Simulation summary

With hybrid DFT (HSE06), we obtain for Br replacing S (next to 2 Ba, 3 K and 1 Th) in K2BaThS4 [P2/m] (1 in 16) a calculated widest gap near the Fermi level of 3.215 eV and a calculated gap between filled and empty levels of 0.000 eV.
Calculations on Si replacing Ge (site 3 of 3) in Ca5Ge3O11 [P-1] (1 in 6) with DD-r²SCANH yield a calculated widest gap near the Fermi level of 6.998 eV and a calculated gap between filled and empty levels of 6.998 eV.
Calculations on Ag substituting for Hg in HgGeF6 [R-3] (1 in 4) with DFT (r2SCAN) yield a calculated widest gap near the Fermi level of 2.499 eV and a calculated gap between filled and empty levels of 0.000 eV.
Calculations on FrHO [Cmc21] with HISS yield a calculated widest gap near the Fermi level of 5.377 eV and a calculated gap between filled and empty levels of 5.377 eV.
Calculations on Mg2InVO6 [R3] with PBEsol+U yield a calculated widest gap near the Fermi level of 2.142 eV and a calculated gap between filled and empty levels of 2.142 eV.
Calculations on a neutral H interstitial defect in K2Sb2SeTe3 [P1] (32-atom cell) with hybrid DFT (HSE06) yield a calculated widest gap near the Fermi level of 1.123 eV and a calculated gap between filled and empty levels of 0.000 eV.
With TASK, we obtain for Mg replacing Ge in pyrite-type GeN2 (25% Mg) (remark: doubtful: the moment doesn't fit the electron count, so bands are partly filled on this k-mesh) a calculated widest gap near the Fermi level of 2.128 eV and a calculated gap between filled and empty levels of 0.000 eV.
With AM05, we obtain for MgZn5O6 [Pm] a calculated widest gap near the Fermi level of 1.041 eV and a calculated gap between filled and empty levels of 1.041 eV.